When the surface reaction Mo(CO)6* → Mo(CO)5* + CO* on tetragonal MoSi2(110) (Mo/Si termination) is calculated with harmonic transition-state theory on rev-vdW-DF2 (remark: this method missed its lab check on barriers; a pose with a barely broken bond is lower; DFT didn't follow the whole path; the saddle is mainly another motion than the bond's breaking), the log10 of the site-normalized backward rate constant in s⁻¹ at unit coverages, 300 °C is -11.7.

We ran harmonic transition-state theory on RPBE//rev-vdW-DF2 on the reaction Al(CH3CH(CH2)CH3)3I* + ZrI3* → Al(CH3CH(CH2)CH3)2I* + Zr(CH3CH(CH2)CH3)I3* on Al-terminated D023-ZrAl3(110) and found that its log10 of the site-normalized backward rate constant in s⁻¹ at unit coverages, 300 °C is -2.2.

When decomposition of adsorbed Mo(PF3)6 to adsorbed Mo(PF3)5 and adsorbed PF3 on Mo(110) with 4.6 preadsorbed N atoms per nm² (supercell area of 1.75 nm²) is calculated with harmonic transition-state theory on optB88-vdW//rev-vdW-DF2 (remark: the same calculation in rev-vdW-DF2 missed its lab check on clean surfaces' barriers; the layer rearranges into a higher form than its reference, and a lower one may exist; an adsorbed state may be short-lived; the search may have missed a lower arrangement of the layer; only an estimate, as no saddle converged), the log10 of the site-normalized backward rate constant in s⁻¹ at unit coverages, 300 °C is -20.1.

We ran harmonic transition-state theory on RPBE//rev-vdW-DF2 on the SiH3I* → SiH2I* + H* step on ZrSi2(021) with Si termination and axes c < a < b (remark: a pose with a barely broken bond is lower) and found that its log10 of the site-normalized backward rate constant in s⁻¹ at unit coverages, 300 °C is 0.6.